Simulation summary

amorphous-phase InGaZnO4, Zn atom (bonded to 4 O and 1 H; to 4 O without the defect; 2.01 Å from the defect) at interstitial H (charge -1; as H on metal; nearest metals Ga at 1.6 Å, Zn at 2.0 Å, Ga at 2.8 Å, In at 3.0 Å and Ga at 3.3 Å) by r2SCAN (remark: not checked against measurements; a learned potential made the glass; usually not the lowest form at this charge; includes a lasting rearrangement of the glass; without the cell's charged background, about 0.2 eV higher per unit of positive charge; with the core hole its sign may differ) => initial-state Zn 1s binding energy relative to the average for zinc in the defect-free film 0.26 eV, Zn 1s BE shift (initial state only, same atom, defective minus pristine) 0.06 eV
non-crystalline In-Zn oxide of metal composition In:Zn = 1:2, Zn atom (bonded to 4 O; 3.57 Å from the defect) at an O vacancy holding two H (charge +2; as one H on metal and a hydroxyl; the missing O was bonded to 2 In and 2 Zn; nearest metals Zn at 2.0 Å, In at 2.1 Å, In at 2.6 Å, Zn at 3.0 Å and Zn at 3.0 Å) by r2SCAN (remark: not checked against measurements; a learned potential made the glass; without the cell's charged background, about 0.2 eV higher per unit of positive charge; with the core hole its sign may differ) => initial-state Zn 1s binding energy relative to the average for zinc in the defect-free film 0.08 eV, Zn 1s BE shift (initial state only, same atom, defective minus pristine) 0.11 eV